First-principles data

aqueous InF$_{2}$(H$_{2}$O)-OIn(OH)$_{2}$(H$_{2}$O) + HF + H$_{3}$O⁺ reaction (In–O cleavage, In$_{2}$O$_{3}$ cluster model), 3 extra explicit H2O, [preassociated etchant] = 1 M, via initial coordination of the entering group to the metal by ωB97M-V/C-PCM//B3LYP-D4 (remark: this method missed its lab check; includes the metal's uptake of water; the metal may hold too few waters; forms with a further bridge, which can be much lower, were left out) → free energy of the pre-reaction complex with respect to the isolated reactants at 25 °C -167.6 kJ/mol, free energy of the In–F bond-forming transition state TS1 relative to the isolated reactants at 25 °C -135.2 kJ/mol, G$_{rel}$ of the intermediate after coordination of a new non-water ligand to the metal and before bond cleavage (25 °C, reference: separated reactants) -185.9 kJ/mol, Gibbs free energy of the product complex relative to the separated reactants at 25 °C -86.8 kJ/mol
breaking of the silicon–silicon bond in SiH$_{2}$(SiH$_{3}$)-SiH$_{3}$ (a molecular model of silicon) by the F⁻ anion with the NH$_{4}$⁺ cation in water, 1 M pre-complexed etchant, +3 explicit H2O, associative route by ωB97M-V/C-PCM//B3LYP-D4 (remark: this method missed its lab check) → free energy of the pre-reaction complex with respect to the isolated reactants at 25 °C 37.5 kJ/mol, free energy of the Si–F bond-forming transition state TS1 relative to the isolated reactants at 25 °C 64.6 kJ/mol, Gibbs free energy at 25 °C of adduct intermediate Int1 referenced to the infinitely separated reactants 57.0 kJ/mol, relative Gibbs energy ΔG of INT2 (bond cleaved, incoming group bound to the central atom, 25 °C, separated reactants as zero) 94.6 kJ/mol, Gibbs free energy at 25 °C of the 3rd activated complex (Si-O bond making plus 2 hydrogen transfers) minus that of the isolated reactants 104.4 kJ/mol, Gibbs free energy of the product complex relative to the separated reactants at 25 °C -24.9 kJ/mol
the aqueous cleavage of the Si-N bond of Si(NHSiH3)2(OH)-NHSiH3 (a cluster model of silicon nitride) by acid hydrolysis with H3O⁺, 3 further explicit waters, etchant at 1 mol/L, associative path by ωB97M-V/SMD//B3LYP-D4 (remark: this method missed its lab check) → free energy of the pre-reaction complex with respect to the isolated reactants at 25 °C 21.8 kJ/mol, free energy of the Si–O bond-forming transition state TS1 relative to the isolated reactants at 25 °C 47.3 kJ/mol, G(adduct intermediate) − G(separated reactants) at 25 °C 37.2 kJ/mol, Gibbs free energy of TS2 (Si–N bond cleavage) relative to the separated reactants at 25 °C 39.7 kJ/mol, Gibbs free energy of the product complex relative to the separated reactants at 25 °C -27.3 kJ/mol
Si–Br bond cleavage in SiH$_{3}$-Br by OH⁻ in aqueous solution, direct reaction in 1 M etchant without forming an adduct, 3 extra explicit solvent waters by ωB97M-V/SMD//B3LYP-D4 (remark: this method missed its lab check) → free energy of the pre-reaction complex with respect to the isolated reactants at 25 °C 29.8 kJ/mol, Gibbs free energy of the product complex relative to the separated reactants at 25 °C -109.5 kJ/mol
aqueous Si(OH)$_{2}$F-OSiH$_{3}$ + HF + H$_{3}$O⁺ reaction (Si–O cleavage, SiO$_{2}$ cluster model), 1 M pre-complexed etchant, +3 explicit H2O, associative route by LC-ωPBE-D3(BJ)/SMD//B3LYP-D4 (remark: this method missed its lab check) → free energy of the pre-reaction complex with respect to the isolated reactants at 25 °C 25.5 kJ/mol, G(TS1) − G(separated reactants) for Si–F bond formation with H transfer at 25 °C 59.1 kJ/mol, Gibbs free energy at 25 °C of adduct intermediate Int1 referenced to the infinitely separated reactants 37.5 kJ/mol, ΔG(separated reactants → adduct Int2) at 25 °C 33.2 kJ/mol, free energy at 25 °C of the third activated complex (cleavage of the Si-O bond) with the separated reactants taken as zero 47.1 kJ/mol, Gibbs free energy of the product complex relative to the separated reactants at 25 °C 26.4 kJ/mol
hydrolytic cleavage of the tin–oxygen bond of the SnO$_{2}$ model compound Sn(OH)$_{3}$-OSn(OH)$_{3}$ by H2O in an aqueous medium, model with 4 extra explicit waters, bond hydrolysis in pure water by ωB97M-V/C-PCM//B3LYP-D4 (remark: this method missed its lab check; includes the metal's uptake of water; the metal may hold too few waters; forms with a further bridge, which can be much lower, were left out) → free energy of the pre-reaction complex with respect to the isolated reactants at 25 °C -80.5 kJ/mol, G(TS) − ΣG(isolated reactants) for Sn–O bond cleavage at 25 °C -36.1 kJ/mol, Gibbs free energy of the product complex relative to the separated reactants at 25 °C -51.3 kJ/mol
the aqueous cleavage of the Hf-O bond of Hf(OH)3-OHf(OH)3 (a cluster model of HfO2) by HF2⁻, no further explicit waters, etchant at 1 mol/L, a path on which the metal first binds the new group by r²SCAN-D4/SMD//B3LYP-D4 (remark: this method missed its lab check; includes the metal's uptake of water; the metal may hold too few waters; with so few waters the separated reactants lie too high, so the etchant seems too reactive; forms with a further bridge, which can be much lower, were left out) → free energy of the pre-reaction complex with respect to the isolated reactants at 25 °C -6.6 kJ/mol, free-energy difference at 25 °C (first intermediate, with the bond intact and a non-water entering group attached to the metal, minus separated reactants) -62.0 kJ/mol, Gibbs free energy of TS2 (Hf–F bond formation) relative to the separated reactants at 25 °C -38.0 kJ/mol, Gibbs energy of the 2nd intermediate with respect to the infinitely separated reactants at 25 °C (bond retained, new group other than water coordinated to the metal) -109.0 kJ/mol, Gibbs free energy change at 25 °C from the isolated reactants to the third transition state (transfer of hydrogen) -50.9 kJ/mol, free energy of the Hf–O bond-breaking transition state TS4 relative to the isolated reactants at 25 °C -64.7 kJ/mol
bond-cleaving attack of HF, accompanied by AcOH, on the Si–N bond of the Si3N4 cluster model SiF$_{3}$-N(SiH$_{3}$)$_{2}$ in water, 1 M pre-complexed etchant, +3 explicit H2O, associative route by r²SCAN-D4/SMD//B3LYP-D4 (remark: this method missed its lab check) → free energy of the pre-reaction complex with respect to the isolated reactants at 25 °C 22.5 kJ/mol, G(TS1) − G(separated reactants) for Si–F bond formation with H transfer at 25 °C 26.4 kJ/mol, Gibbs free energy at 25 °C of adduct intermediate Int1 referenced to the infinitely separated reactants -6.2 kJ/mol, free energy of the hydrogen-transfer transition state TS2 with respect to the isolated reactants at 25 °C 16.9 kJ/mol, ΔG(separated reactants → adduct Int2) at 25 °C 1.8 kJ/mol, Gibbs energy of the third activated complex (Si-O bond forming) minus the summed Gibbs energies of the individual reactants at 25 °C 12.1 kJ/mol